First-principles data

## GeSe, sheet, +1.5% biaxial strain in its plane
DFT-PBE results
lowest zone-centre optic mode frequency (negative when imaginary): 73.72 cm^-1

## YScInN3 [Imm2, No. 44]
PET-OMat-S (machine-learned potential) results
lowest zone-centre optic mode frequency (negative when imaginary): 116.6 cm^-1

## Na2LiAlH6 [Fm-3m, No. 225]
DFT-PBEsol results
lowest zone-centre optic mode frequency (negative when imaginary): -298.2 cm^-1
one-third of the trace of the high-frequency dielectric tensor: 3.766
isotropically averaged refractive index n(λ → ∞): 1.941
birefringence Δn (ne − no): 0.000

## Sb2Te3 (antimony telluride), ultrathin sheet, in-plane strain: -1%, biaxial
DFT-r2SCAN results
lowest zone-centre optic mode frequency (negative when imaginary): 45.44 cm^-1

## B6N5P [P-6m2]
GFN1-xTB (tight binding) results
lowest zone-centre optic mode frequency (negative when imaginary): -875.1 cm^-1

## InGaAsSb [R3m], +3.6% biaxial strain in the (0001) plane, other dimensions held
MACE-MPA-0 (machine-learned potential) results
lowest zone-centre optic mode frequency (negative when imaginary): 49.59 cm^-1

## Sb2CuSn [Fm-3m]
MACE-MPA-0 (machine-learned potential) results
lowest zone-centre optic mode frequency (negative when imaginary): -37.54 cm^-1

## Bi2FeGaO6 [R3]
MACE-MPA-0 (machine-learned potential) results
lowest zone-centre optic mode frequency (negative when imaginary): 83.34 cm^-1

## HgMgSeTe [R3m, No. 160]
DFT-PBE results
lowest zone-centre optic mode frequency (negative when imaginary): 27.39 cm^-1

## In2GaAlSb4 [P-4m2]
MACE-MPA-0 (machine-learned potential) results
lowest zone-centre optic mode frequency (negative when imaginary): 42.62 cm^-1

## anatase-type zirconia, biaxial ε∥ = +2%, (001) plane
DFT-r2SCAN results
lowest zone-centre optic mode frequency (negative when imaginary): 140.1 cm^-1
one-third of the trace of the high-frequency dielectric tensor: 4.138
isotropically averaged refractive index n(λ → ∞): 2.034
birefringence Δn (ne − no): -0.027
expt.: unstrained ZrO2 (baddeleyite, P21/c): size of the birefringence 0.07 (single crystal, at 589 nm); unstrained ZrO2 (phase not stated): electronic permittivity 4.8 (refractive index squared), refractive index 2.13

## PtCu3Al6 [Pm, No. 6]
PET-MAD-S 1.6 (machine-learned potential) results
lowest zone-centre optic mode frequency (negative when imaginary): 105.7 cm^-1

## ScInGa2O6 [P-3m1]
DFT-PBEsol results
lowest zone-centre optic mode frequency (negative when imaginary): 95.26 cm^-1

## SnTe (tin telluride), ultrathin sheet
DFT (LDA) results
lowest zone-centre optic mode frequency (negative when imaginary): 38.60 cm^-1

## Pb6CdZnSe8 [P2/m]
GFN1-xTB (tight binding) results
lowest zone-centre optic mode frequency (negative when imaginary): -35.06 cm^-1

## In3GaAs4 [P-43m]
DFT-PBE results
remark: doubtful
lowest zone-centre optic mode frequency (negative when imaginary): 53.02 cm^-1

## fluorite-type Al2Cu
DFT-PBE results
lowest zone-centre optic mode frequency (negative when imaginary): 262.8 cm^-1

## wurtzite zinc sulfide, uniaxially strained by +3% along [1-100]
DFT-PBE results
lowest zone-centre optic mode frequency (negative when imaginary): 67.64 cm^-1
one-third of the trace of the high-frequency dielectric tensor: 5.865
isotropically averaged refractive index n(λ → ∞): 2.422
expt.: unstrained ZnS (phase not stated): electronic permittivity 5.13 (square of refractive index); unstrained ZnS (zincblende, F-43m): refractive index 2.37 (average index)

## NiSi (nickel monosilicide) [Pmmn, No. 59], external pressure of 12 GPa
DFT-PBEsol results
lowest zone-centre optic mode frequency (negative when imaginary): 187.8 cm^-1

## SiGe [R3m], -0.5% biaxial strain in the (0001) plane
DFT-PBEsol results
lowest zone-centre optic mode frequency (negative when imaginary): 80.41 cm^-1

## VOs2Al [Fm-3m, No. 225]
DFT-PBEsol results
lowest zone-centre optic mode frequency (negative when imaginary): 195.2 cm^-1

## YNbN2S [P-6m2, No. 187], uniaxially strained by +1% along [0001]
MACE-MPA-0 (machine-learned potential) results
lowest zone-centre optic mode frequency (negative when imaginary): 57.82 cm^-1

## ordered Ge0.5Si0.5O2 [Cmmm, No. 65], biaxial ε∥ = -1.5%, (001) plane
DFT (LDA) results
lowest zone-centre optic mode frequency (negative when imaginary): 174.4 cm^-1
one-third of the trace of the high-frequency dielectric tensor: 3.814

## La3YN [Pm-3m, No. 221]
DFT-PBEsol results
lowest zone-centre optic mode frequency (negative when imaginary): 76.45 cm^-1

## chloromagnesite (magnesium chloride)
PBE+D3(BJ) results
lowest zone-centre optic mode frequency (negative when imaginary): 155.7 cm^-1
one-third of the trace of the high-frequency dielectric tensor: 2.879
isotropically averaged refractive index n(λ → ∞): 1.697
birefringence Δn (ne − no): -0.080
expt.: refractive index 1.59 (298 K)

## ordered W0.5Mo0.5 [Cmmm, No. 65], biaxial ε∥ = -3.6%, (001) plane
EAM (force field) results
lowest zone-centre optic mode frequency (negative when imaginary): 137.5 cm^-1

## In6PAs3Sb2 [P3m1]
PET-MAD-S 1.6 (machine-learned potential) results
lowest zone-centre optic mode frequency (negative when imaginary): 25.78 cm^-1

## rock-salt tin monophosphide, uniaxially strained by -3% along [001]
DFT-PBEsol results
lowest zone-centre optic mode frequency (negative when imaginary): 101.5 cm^-1

## AlBNAs [R3m, No. 160]
PET-OMAD-S (machine-learned potential) results
lowest zone-centre optic mode frequency (negative when imaginary): 150.8 cm^-1

## Sc3BN4 [Cmc21, No. 36]
DFT-PBE results
lowest zone-centre optic mode frequency (negative when imaginary): -351.0 cm^-1
one-third of the trace of the high-frequency dielectric tensor: 8.017
isotropically averaged refractive index n(λ → ∞): 2.832

## Sc2ZnPb [P4/mmm, No. 123], uniaxially strained by +3% along [100]
PET-OMat-S (machine-learned potential) results
lowest zone-centre optic mode frequency (negative when imaginary): 78.54 cm^-1

## AuAlAsBr [R3m, No. 160]
PBEsol+D3(BJ) results
lowest zone-centre optic mode frequency (negative when imaginary): -31.56 cm^-1